When Al on Si's site in β-Si3N4 in P63/m (charge 0, spin 1/2, about Cs symmetry, nucleus: Si with 4 N at 1.72 to 1.77 Å, 1.77 Å from the atom with the most spin, mean of 2 alike) is calculated with HSE (remark: the isotropic part lacks core polarization), the isotropic part of the ²⁹Si hyperfine tensor is 25.0 MHz and the ²⁹Si anisotropic HFCC A_aniso (A∥ = A_iso + 2A_aniso) is 0.20 MHz.
When a B–Cr defect pair (B_Si–Crᵢ) in diamond cubic Si in Fd3̄m, no. 227 (charge 0, spin 5/2, about C3v symmetry, nucleus: Si with 1 B at 2.16 Å, 3 Si at 2.37 to 2.46 Å and 1 Cr at 2.59 Å, 2.59 Å from the atom with the most spin, mean of 3 alike) is calculated with r²SCAN on HSE06 geometries (remark: the isotropic part lacks core polarization), the isotropic part of the ²⁹Si hyperfine tensor is 4.47 MHz and the ²⁹Si anisotropic HFCC A_aniso (A∥ = A_iso + 2A_aniso) is -1.76 MHz.
We ran r²SCAN on HSE06 geometries on Al on Si's site in α-quartz SiO2 in P3221 (charge +1, spin 1, about C2 symmetry, nucleus: Si with 4 O at 1.59 to 1.69 Å, 1.69 Å from the atom with the most spin, mean of 2 alike) (remark: HSE06, which gave the structure, may spread the hole too far; the isotropic part lacks core polarization) and found that its isotropic part of the ²⁹Si hyperfine tensor is 13.2 MHz and its ²⁹Si anisotropic HFCC A_aniso (A∥ = A_iso + 2A_aniso) is 0.23 MHz.
When a F–vacancy defect pair (F_C–V_Si) in 4H-CSi (4H polytype, charge +1, spin 1, on the hexagonal site of Si and the quasi-cubic site of C, about Cs symmetry, nucleus: Si with 4 C at 1.83 to 1.90 Å, 1.83 Å from the atom with the most spin, mean of 2 alike, the lower in isotropic coupling's size of 2 such) is calculated with r²SCAN on HSE06 geometries (remark: the isotropic part lacks core polarization), the isotropic part of the ²⁹Si hyperfine tensor is 9.98 MHz and the ²⁹Si anisotropic HFCC A_aniso (A∥ = A_iso + 2A_aniso) is -0.57 MHz.
We ran r²SCAN on HSE06 geometries on a P–vacancy defect pair (P_Ge–V_Si) in zinc blende GeSi (an ordered alloy, charge 0, spin 1/2, about Cs symmetry, nucleus: Si with 4 Ge at 2.39 to 2.43 Å, 5.91 Å from the atom with the most spin, mean of 2 alike) (remark: the isotropic part lacks core polarization) and found that its isotropic part of the ²⁹Si hyperfine tensor is -23.1 MHz and its ²⁹Si anisotropic HFCC A_aniso (A∥ = A_iso + 2A_aniso) is -4.17 MHz.
We ran r²SCAN on HSE06 geometries on a F–vacancy defect pair (F_O–V_N) in N₂OSi₂ in Cmc2₁, no. 36 (charge +1, spin 1/2, about C1 symmetry, nucleus: Si with 1 O at 1.61 Å and 2 N at 1.70 to 1.73 Å, with the most spin) (remark: this charge is never the stable one; the isotropic part lacks core polarization) and found that its isotropic part of the ²⁹Si hyperfine tensor is -370 MHz and its ²⁹Si anisotropic HFCC A_aniso (A∥ = A_iso + 2A_aniso) is -28.7 MHz.